DFT results

compound & case & method & remark & result \\
\hline
V_O near the SiO$_2$/Ge(001) interface & 0.5 Å into the amorphous SiO2 from interface 1, total charge 0, reaction: Si-Ge + H2 → Si-H + H-Ge & hybrid DFT (HSE06) & one path at one site in one model; an end point may not be fully relaxed; may include a change elsewhere in the stack; the path dips below its start; the reactants have a lower arrangement; not checked against measurements & E$_{IS}$ − E(site⁰) − E(H$_2$, gas) 0.95 eV \\
amorphous mixed oxide of indium, gallium and zinc in the atomic proportions 2:1:3 & O atom (bonded to 2 In, 1 Ga and 1 Zn; 2.85 Å from the defect) at an O vacancy (charge +2; the missing O was bonded to 2 In and 2 Zn; nearest metals In at 2.4 Å, In at 2.4 Å, Zn at 2.6 Å, Zn at 3.4 Å and Zn at 3.5 Å) & DFT (r2SCAN) & not checked against measurements; a learned potential made the glass; without the cell's charged background, about 0.2 eV higher per unit of positive charge; with the core hole its sign may differ & initial-state chemical shift of the O 1s binding energy from its mean in the defect-free film -0.07 eV; initial-state oxygen 1s core-electron binding energy minus that of the same atom without the defect 0.09 eV \\